Calculated properties

| crystal | case | functional | remark | magnitude of the difference between its faces' vacuum levels [eV] |
|---|---|---|---|---|
| t-Hf0.5Zr0.5O2 (100) slab in vacuum (P42/nmc, 8 cation layers) | 4 H2O adsorbed on each side of the slab per 37 Å² cell, Hf and Zr on alternating planes, indexed to a 3.6 × 3.6 × 5.2 Å bulk cell | r2SCAN on r2SCAN+rVV10 geometries | not checked against measurements; some molecules are loosely bound and turn easily; sensitive to the arrangement of H | 0.00 |
| a free-standing (001) film of 6 cation layers cut from tetragonal (P42/nmc) HfO2 | indexed on a 3.6 × 3.6 × 5.2 Å cell, with 3 H2O taken up on each face per 25 Å² cell | PBEsol on r2SCAN+rVV10 geometries | not checked against measurements; the film left that phase as it relaxed, and what it became depends on the search; some molecules are loosely bound and turn easily; sensitive to the arrangement of H | 0.04 |
| t-ZrO2 (110) slab in vacuum (P42/nmc, 6 cation layers) | indexing cell 3.6 Å × 3.6 Å × 5.2 Å, H2O uptake of 2 per 26 Å² per side | LDA on r2SCAN+rVV10 geometries | not checked against measurements; sensitive to the arrangement of H | 0.01 |